compound	symmetry	case	method	result
AuNi₅Te₈	I4̄m2, No. 119	Zn_Ni (4-fold site), 1 out of 10	r2SCAN meta-GGA	density of states within about 0.4 eV of the Fermi energy 0.599 states/eV per atom
RuPtNi₂Si₈	P1̄, No. 2	Ni_Si (q = 0) (next to 3 Ni, 1 Ru and 6 Si), 36-atom simulation cell	DFT (PBEsol)	density of states within about 0.4 eV of the Fermi energy 0.325 states/eV per atom
Cu2Sb-type manganese aluminum germanide	P4/nmm, No. 129	Cu_Mn, 1 out of 8	optB86b-vdW	density of states within about 0.4 eV of the Fermi energy 0.477 states/eV per atom; electron spin polarization in an energy window around EF -13.26 %; net spin magnetisation per cell 13.64 μB; maximum spin magnetic moment on a single atom 2.085 μB
CaZrFe₄Si₄	P4/mmm, No. 123	-	SOGGA11	density of states within about 0.4 eV of the Fermi energy 0.986 states/eV per atom; maximum spin magnetic moment on a single atom 0.001 μB
Ti₅Co₃	P4/mmm, No. 123	Mo_Ti (site 1 of 3), 1 out of 20	r2SCAN meta-GGA	density of states within about 0.4 eV of the Fermi energy 0.766 states/eV per atom; electron spin polarization in an energy window around EF 17.13 %; net spin magnetisation per cell 10.38 μB; maximum spin magnetic moment on a single atom 1.446 μB
Cs₂TaBr₆	Fm3̄m, No. 225	Taᵢ (q = 0), 36-atom simulation cell	rMS-RPBEl	density of states within about 0.4 eV of the Fermi energy 0.654 states/eV per atom
Y₄Sb₃S	Cmmm, No. 65	Yᵢ (q = 0), 32-atom simulation cell	optB88-vdW	density of states within about 0.4 eV of the Fermi energy 0.380 states/eV per atom
Mg₄Sc₅Au	P4/mmm, No. 123	V_Mg (q = 0) (8-fold site), 40-atom simulation cell	r2SCAN+SOC	density of states within about 0.4 eV of the Fermi energy 0.981 states/eV per atom